First-principles data

| Formula | Symmetry | System | lab value | Functional | Remark | Result |
|---|---|---|---|---|---|---|
| TiNbSi4 | Amm2 | +1.5% uniaxial strain along [001] | - | PBEsol | - | D(E) averaged from about 0.2 eV below to about 0.2 eV above E<sub>F</sub> 0.425 states/eV per atom; E<sub>strained</sub> − E<sub>unstrained</sub> 1.782 meV per atom; uniaxial stress σ (positive in tension) 2.570 GPa |
| MgHgS<sub>2</sub> | #160 | - | - | PBE+D3 | without LO-TO splitting | top zone-centre optical mode 343 1/cm |
| Sb<sub>4</sub>S<sub>3</sub>Te<sub>3</sub> | - | 2D slab | - | PBE | - | VBM depth below vacuum 4.88 eV |
| KInOSe | Pmm2 | -2.4% uniaxial strain along [100] | - | LDA | - | D(E) averaged from about 0.2 eV below to about 0.2 eV above E<sub>F</sub> 0.199 states/eV per atom; mean carrier speed at the Fermi energy 3.606 10⁵ m/s; E<sub>strained</sub> − E<sub>unstrained</sub> 3.626 meV per atom; uniaxial stress σ (positive in tension) -2.003 GPa |
| Au2AsPO8 | C2 | - | - | PBE | doubtful | formation energy from the elements -1.03 eV atom⁻¹ |
| HgPdO<sub>2</sub> | #53 | on the lattice of CdPdO2 | - | PBE | - | mean distance to the closest neighbouring atom 2.078 Å; mean bond length between the Hg site and its 4 nearest neighbours 2.284 Å |
| GeSi<sub>3</sub>C<sub>4</sub> | #8 | +4.5% shear strain between [001] and [010] | - | AM05 | - | E<sub>strained</sub> − E<sub>unstrained</sub> 12.49 meV per atom; shearing stress (τ) 8.252 GPa |
| cotunnite HfO2 | Pnma | - | HfO2 (phase not stated): electronic permittivity 4 (from refractive index squared), refractive index 1.95 (infrared) | PBE | - | lowest q = 0 optical phonon frequency ν<sub>opt</sub> (minus sign if imaginary) 77.79 1/cm; average ε<sub>∞</sub> 5.657; n<sub>avg</sub> (long-wavelength limit, mean over directions) 2.378 |
| D0a MoNi<sub>3</sub> | - | on the lattice of NbNi3 | - | revTPSS | - | D(E) averaged from about 0.2 eV below to about 0.2 eV above E<sub>F</sub> 0.843 states/eV per atom |
| Sc<sub>5</sub>AlN<sub>6</sub> | #12 | - | - | PBEsol | doubtful: the gap is so narrow that the bands may be crossed or inverted | theoretical minimum vertical band gap 0.622 eV |
| 3C-SiC | - | - | smallest direct gap 6.0 eV (3C, 298 K) | r²SCAN | - | theoretical minimum vertical band gap 5.041 eV |
| Si | - | - | shear modulus 65 GPa (single crystal, approximate), Young's modulus 179 GPa, Poisson's ratio 0.28 (cubic), Vickers hardness 11.7 GPa (175 g load) | PBEsol | - | Voigt–Reuss–Hill shear modulus 61.59 GPa; Young's modulus E in the Hill approximation 151.6 GPa; total-energy difference E − E_Cmcm -93.40 meV per atom; Poisson's ratio from the Hill-averaged bulk and shear moduli 0.231; Vickers hardness predicted by an empirical model 9.301 GPa |